{"compound": "HfNbW2C4", "space_group": "Cmmm", "method": "TM", "density of electronic states g(E) within roughly 0.2 eV on either side of the Fermi level [states/eV per atom]": 0.340}
{"compound": "AuRu2Y3", "space_group": "P4/mmm, tetragonal", "system": "+3% uniaxial strain along [100]", "method": "DFT (LDA)", "density of electronic states g(E) within roughly 0.2 eV on either side of the Fermi level [states/eV per atom]": 0.544, "applied uniaxial stress (σ > 0 for tension) [GPa]": 3.621}
{"compound": "ZnAu2Sc2Al3", "space_group": "P-4m2, tetragonal", "method": "optB86b-vdW", "density of electronic states g(E) within roughly 0.2 eV on either side of the Fermi level [states/eV per atom]": 0.391}
{"compound": "Ti2WAu", "space_group": "Ama2", "method": "vdW-DF-cx", "remark": "doubtful: the average over energy may be far from the value at the Fermi level itself, and can even change the other way", "density of electronic states g(E) within roughly 0.2 eV on either side of the Fermi level [states/eV per atom]": 0.756}